Simulation summary

Q: What does r²SCAN give for Li2TaNbO6 in R3 (+2.4% biaxial strain in the (0001) plane) (remark: doubtful)?
A: The average electron effective mass is 1.35 m_e.

Task: estimate the PBE+D2 result for a two-dimensional (2D) nanosheet of InS (-1.6% uniaxial strain in its plane, at right angles to a shortest lattice vector).
Answer: average electron effective mass 0.25 m_e

Q: What does rev-vdW-DF2 give for SnGe₄STe₄ in No. 160 (+0.75% biaxial strain in the (11-20) plane)?
A: The average electron effective mass is 0.28 m_e.

Task: estimate the r²SCAN+rVV10 result for KScHf₂O₆ in No. 38 (remark: doubtful).
Answer: average electron effective mass 2.24 m_e

Q: What does RPBE give for AgCrO₂ in No. 12 (on the lattice of NaCrO2) (remark: doubtful)?
A: The average electron effective mass is 0.43 m_e.

Task: estimate the r²SCAN+rVV10 result for Pb₂ZrTiO₆ in No. 25 (+2.4% biaxial strain in the (010) plane) (remark: doubtful).
Answer: average electron effective mass 0.54 m_e

Task: estimate the PBE+D3(BJ) result for W₂Mo₂S₅Se₃ in No. 6 (-1.2% uniaxial strain along [100]).
Answer: average electron effective mass 0.67 m_e

Q: What does r²SCAN+rVV10 give for CdCl2-type NiCl2 in R-3m (remark: doubtful)?
A: The average electron effective mass is 1.73 m_e.